r2SCAN meta-GGA run on Li2RhGe2 in R-3m finished: interband ε2 (0.5 eV) = 14, interband ε2 (0.75 eV) = 10, interband ε2 (1 eV) = 9.9, interband ε2 (1.25 eV) = 11, interband ε2 (1.5 eV) = 16, interband ε2 (2 eV) = 18
r2SCAN meta-GGA run on ScNiRh in Imma finished: interband ε2 (0.5 eV) = 80, interband ε2 (0.75 eV) = 64, interband ε2 (1 eV) = 47, interband ε2 (1.25 eV) = 41, interband ε2 (1.5 eV) = 36, interband ε2 (2 eV) = 29
r2SCAN meta-GGA run on Ca4Ni2CuC5 in C2/m finished: interband ε2 (3 eV) = 6.4, interband ε2 (5 eV) = 4.3
r2SCAN meta-GGA run on MnNi7 in Fm-3m finished: interband ε2 (3 eV) = 14, interband ε2 (5 eV) = 4.8
r2SCAN meta-GGA run on YCu2As2O4Se2 in C2/m finished: interband ε2 (0.5 eV) = 14, interband ε2 (0.75 eV) = 1.4, interband ε2 (1 eV) = 0.59, interband ε2 (1.25 eV) = 0.35, interband ε2 (1.5 eV) = 0.28, interband ε2 (2 eV) = 4.4
r2SCAN meta-GGA run on Mn3Co in Immm finished: interband ε2 (3 eV) = 18, interband ε2 (5 eV) = 8.5
r2SCAN meta-GGA run on Zn5Ga7 in C2/m finished: interband ε2 (0.5 eV) = 353, interband ε2 (0.75 eV) = 136, interband ε2 (1 eV) = 69, interband ε2 (1.25 eV) = 47, interband ε2 (1.5 eV) = 41, interband ε2 (2 eV) = 22
r2SCAN meta-GGA run on PdPt2Bi2 in R-3m finished: interband ε2 (3 eV) = 12, interband ε2 (5 eV) = 6.9